When PdPtSn2S8 [No. 2] is calculated with DFT-LDA, the energy relative to the composition-weighted average of PdSnS4 and PtSnS4 in their C2/m forms is 0.208 meV/atom.